First-principles data

| Crystal | Space group | System | Functional | Mean NN distance [angstrom] | Film thickness t from the outermost nuclear positions [angstrom] | Minimum interatomic distance [angstrom] |
|---|---|---|---|---|---|---|
| Rb2NiSb2 | Cmcm | (100) surface, 11.0 Å film | r²SCAN | 2.890 | 10.07 | 2.522 |